crystal  symmetry  case  method  remark  result  experiment
w-aluminum nitride  -  complex of a germanium atom occupying an aluminum lattice site and a gallium atom occupying an aluminum lattice site (Ge_{Al}–Ga_{Al})  PBE0  -  binding energy for Ga_{Al}⁰ + Ge_{Al}⁺ -> (Ga_{Al}-Ge_{Al})⁺ (energy cost of separating the pair) 0.02 eV; binding energy for Ga_{Al}⁰ + Ge_{Al}⁻ -> (Ga_{Al}-Ge_{Al})⁻ (energy cost of separating the pair) 0.02 eV  -
alpha-iron tetraphosphide  -  -  r²SCAN  -  formation energy relative to the convex hull 6 meV/atom; atomisation energy per atom 3.99 eV per atom; mass per unit volume 4.15 g/cm^3  density = 4.13 g/cm³ (monoclinic, 298 K, X-ray density)
Li₂Sr₃ (001)  P4₂/mnm, #136  top layer a half layer of Li, then 2 Sr  r²SCAN  -  electron work function 2.70 eV  -
BaMgH₄ (010)  Cmcm, #63  top layer 2 H, then Ba, from the bulk band edges  HSE06  -  electron affinity 2.01 eV  -
vacancy-ordered double perovskite rubidium hexachlorozirconate (331)  -  top layer 2 Cl (out of RbCl₃), then RbCl (out of RbCl₃) and Zr  r2SCAN+rVV10  -  specific surface energy 0.18 J m-2  -
zinc citrate dihydrate (001)  P1̄, #2  top layer HO, then O, from the bulk band edges  HSE06  -  electron affinity 1.43 eV  -
Ba₃Lu₂O₆ (001)  I4/mmm, #139  top layer O, then Ba, from the bulk band edges  HSE06  -  electron affinity 1.30 eV  -
YInF₆  Fm3̄m, #225  sulfur atom occupying a fluorine lattice site (S_{F})  r2SCAN with HSE06 band edges  further charges may be stable  ZPL position for hole capture by a center of charge -1 5.09 eV; structural relaxation energy after a defect of charge -1 captures a hole 1.63 eV; mean energy of the phonons coupled to hole capture by a centre of charge -1 33 meV; lower limit of the Huang-Rhys parameter for hole capture at q = -1 48.9; ΔEb (classical, nonradiative hole capture, q = -1) 1.83 eV; luminescence peak if a centre of charge -1 captures a hole radiatively 3.46 eV  -
CaFeOSe (001)  Pnma, #62  top layer Ca, then Se  r²SCAN  -  sphere-integrated magnetisation of the outermost iron atoms 3.05 Bohr magnetons  -
C₉H₇AgBF₄N₇ (101)  P2₁/m, #11  top layer 2 F, then F, B, 4 H and 4 C  r2SCAN+rVV10  -  calculated surface gap 1.95 eV  -
MgAs₂  I4₁22, #98  tin atom occupying an arsenic lattice site (Sn_{As}), under the most favorable growth conditions for the defect  r2SCAN with HSE06 band edges  -  defect formation energy at mid-gap 1.64 eV  -
Cu₂InAlTe₄  I4̄, #82  vacancy on the copper sublattice (V_{Cu}), 2c site (0, 0.5, 0.25)  r2SCAN+rVV10 with HSE06 band edges  -  (0/-) level relative to the valence band maximum 0.05 eV; (0/-) level's depth below the conduction band minimum 1.50 eV  -
La₃InB (100)  Pm3̄m, #221  top layer La₂B, then LaIn and, on the other side, top layer LaIn, then La₂B  r²SCAN  -  average surface formation energy 0.72 J m-2; half the trace of the mean surface stress tensor (tensile positive) 0.5 N/m  -
Ba₂AgSb  Fm3̄m, #225  vacancy on the silver sublattice (V_{Ag}), under the most favorable growth conditions for the defect  r2SCAN+rVV10 with HSE06 band edges  -  E_form at the VBM (q = +1) -0.41 eV; E_form at the VBM (q = 0) 0.07 eV  -
vanadium tetrafluoride (201̄)  P2₁/c, #14  top layer F, then F, F, V and F  r2SCAN+U+rVV10  -  specific surface energy 0.38 J m-2  -
BaMgAsF  P4/nmm, #129  vacancy on the arsenic sublattice (V_{As}), under the most favorable growth conditions for the defect  r2SCAN with HSE06 band edges  further charges may be stable  E_form at the VBM (q = +3) -0.98 eV; E_form at the VBM (q = +2) -1.02 eV; E_form at the VBM (q = +1) -0.47 eV; E_form at the VBM (q = 0) 1.47 eV; E_form at the VBM (q = -1) 3.79 eV  -
vanadium tetraphosphide (110)  C2/c, #15  top layer a half layer of P, then P, from the bulk band edges  r²SCAN  -  VBM depth below vacuum 5.12 eV  -
Y₃Mg₃RhCuZn (101̄0)  P6̄, #174  top layer Zn, then Y and, on the other side, top layer Mg, then MgCu  r²SCAN  -  average surface formation energy 1.10 J m-2; half the trace of the mean surface stress tensor (tensile positive) 0.7 N/m  -
CaSrN  R-3m  random alloy  r2SCAN+rVV10  -  ΔH_mix 9.5 meV/atom; Ω (regular solution model) 0.057 eV per shared site; mass per unit volume 2.96 g/cm^3; volume expansion relative to Vegard's rule 0.5 %  -
ilmenite-type manganese metastannate (0001)  R3̄, #148  top layer Mn, then 3 O, from the bulk band edges  r2SCAN+U  -  electron affinity 3.38 eV  -
Ca₃SiO (001)  Pnma, #62  top layer 2 Ca, then Ca, from the bulk band edges  HSE06  The ionisation energy lies outside the usual range, so it may be wrong  electron affinity 1.19 eV  -
cubic yttrium oxyfluoride (110)  F4̄3m, #216  top layer a half layer of YOF, then YOF, from the bulk band edges  HSE06  -  VBM depth below vacuum 7.03 eV  -
lead uranate  Pbcm, #57  vacancy on the uranium sublattice (V_{U}), under the most favorable growth conditions for the defect  r2SCAN with HSE06 band edges  -  E_form at the VBM (q = +2) 5.68 eV; E_form at the VBM (q = -1) 7.20 eV; E_form at the VBM (q = -2) 8.28 eV; E_form at the VBM (q = -3) 9.64 eV; E_form at the VBM (q = -4) 10.44 eV; E_form at the VBM (q = -6) 13.85 eV  -
α-aluminium oxide  -  complex of a zirconium atom occupying an aluminum lattice site and a zirconium atom occupying an aluminum lattice site (Zr_{Al}–Zr_{Al})  r²SCAN  -  ΔE relative to the closest pair (lowest found, q = +2, d = 3.85 Å) 0.24 eV  -
AgCu₂PSe₄ (110)  I4̄2m, #121  top layer AgPSe₂, then Se, from the bulk band edges  r²SCAN  -  VBM depth below vacuum 5.67 eV  -
PKU-5 (Al4B6O15)  -  interstitial Al  r2SCAN with HSE06 band edges  further charges may be stable  PL band width W(300 K) for electron capture by the +3 state 0.90 eV  -
Si2N2O  Cmc21  Al on Si's site next to F on O's site  HSE06  -  (0/2-) level relative to the valence band maximum 4.89 eV; (0/2-) level's depth below the conduction band minimum 1.72 eV  -
α-quartz silicon dioxide  -  complex of a vacancy on the silicon sublattice and a fluorine atom occupying an oxygen lattice site (V_{Si}–F_{O})  PBE0  F_O–v_Si(-3) may not be converged; the host may rearrange around v_Si(-2)  binding energy for F_{O}⁻ + V_{Si}²⁻ -> (F_{O}-V_{Si})³⁻ (energy cost of separating the pair) 6.05 eV  -
ordered GeTe₀.₈Se₀.₂ (1110)  I4/mmm, #139  top layer Ge₅Te₄Se, then Ge₅Te₄Se  r2SCAN+rVV10  -  isotropic part of the surface stress tensor (positive for tension) 0.8 N/m  -
ordered CdSe₀.₅S₀.₅  P3m1, #156  selenium self-interstitial (Seᵢ)  r2SCAN+rVV10 with HSE06 band edges  -  unpaired-electron count n_unp at a net charge of +2 0.00; unpaired-electron count n_unp at a net charge of +1 1; unpaired-electron count n_unp at a net charge of 0 0.00  -
Sr2GaSbO6  I4/m  (001) surface, ending in Sr2O2 over GaSbO4, from the bulk band edges  HSE06  -  VBM depth below vacuum 4.89 eV  -
BiCdS2Br  C2/m  Li on Cd's site, site 2c at 0 0 0.5, in the growth that favours it most  r2SCAN with HSE06 band edges  further charges may be stable  defect formation energy at mid-gap 0.35 eV  -